Calculated properties

Crystal; Space group; Case; Functional; Remark; Surface energy σ [J/m²]; measured
ordered Sn0.5Si0.5O2; P-42_1m; (100)-oriented surface, t_film = 6.8 Å; rigid-ion Morse (force field); -; 1.56; -
rock-salt CsCl; Fm-3m; (110) surface, 7.5 Å film; WC; -; 0.24; -
W2Si3Ge; Amm2; (010) surface, 6.9 Å film; LDA; doubtful: it includes the strain energy of another functional's geometry; 2.44; -
ordered Hf0.5Ti0.5O2; P2/c; (001)-oriented surface, t_film = 10.1 Å; PBE; doubtful: it includes the strain energy of another functional's geometry; 1.00; -
AlKF4; I-4m2; (100)-oriented surface, t_film = 18.3 Å; PBE+D3(BJ); -; 0.35; -
Ni; -; (001)-oriented surface, t_film = 3.5 Å; EAM (force field); -; 1.58; Ni (Fm-3m): mean surface energy = 1.73 J/m²
rock-salt HfC; Fm-3m; (110)-oriented surface, t_film = 6.5 Å; PBE; doubtful: it includes the strain energy of another functional's geometry; 3.60; HfC (phase not stated): mean surface energy = 2.13 J/m² (1723 K, multiphase equilibrium)
AgSi4; Fmmm; (100)-oriented surface, t_film = 9.8 Å; MACE-MPA-0 (machine-learned potential); -; 0.32; -